Simulation summary

Q: What does HSE06 on r2SCAN geometries give for an O atom (neighbours Zn at 1.87 Å (which has 4 O), Zn at 1.97 Å (4 O), In at 2.06 Å (5 O); 2.54 Å from the defect) at interstitial H (charge 0; as H on metal; nearest metals Zn at 1.7 Å, In at 2.2 Å, Zn at 2.5 Å, Ga at 2.8 Å and In at 3.1 Å) in amorphous InGaZnO4 of low density (5.24 g/cm³) (remark: a learned potential made the glass; the structure isn't a minimum in HSE06; this form is never the stable one in HSE06)?
A: The net s spin on the atom (in its PAW sphere) is 0.004 electrons and the net p spin on the atom (in its PAW sphere) is 0.088 electrons.